Simulation summary

| formula | space group | system | functional | result |
|---|---|---|---|---|
| monoclinic RhIr2Te6 | C2/m | Bi_Te center (next to 3 Ir), Bi doping level: 4.17% | HSE06 | mean density of states in a window of roughly ±0.4 eV centred on EF 0.195 states/eV per atom |
| orthorhombic Ta6Mo5Co | Immm | (001) slab, thickness t = 20.2 Å | r²SCAN+rVV10 | work function Φ 4.83 eV |
| monoclinic Na2AlScTeSe3 | C2/m | - | HSE06 | average distance between Te and its 6 nearest neighbours 2.884 angstrom; average distance between Se and its 6 nearest neighbours 2.894 angstrom |
| triclinic Y6Pb3GeSi4 | P1 | - | PBEsol | mean atomic volume 23.1 Å³/atom |